Simulation summary

Formula; Case; Method; Remark; Result
3.0×10²¹ cm⁻³ Zn-doped SiC (polytype 4H, P63mc, Si-site dopant fraction 6.25%); neutral impurity under periodic boundary conditions, hexagonal-layer site surrounded by 4 C, site-symmetry group 3m, cell held at the undoped r2SCAN lattice, without spin-orbit coupling; TASK on r²SCAN geometries; "not checked against measurements; another form is close in energy, and other methods may prefer it; its carriers are neither clearly free nor bound"; "shift on doping of the fourth-lowest level into which the conduction band edge splits (minority spin) 0.774 eV; spectral weight of the fourth-lowest level into which the conduction band edge splits (minority spin) 8 %"
1.3×10²¹ cm⁻³ Ti-doped SiC (polytype 4H, P63mc, C-site dopant fraction 2.78%); neutral dopant in a periodic supercell, quasi-cubic site with 4 Si neighbors, undoped r2SCAN lattice parameters, Cs site symmetry, without SOC; HSE06 on r²SCAN geometries; not checked against measurements; "shift on doping of the fourth-lowest level into which the conduction band edge splits 0.705 eV; spectral weight of the fourth-lowest level into which the conduction band edge splits 15 %"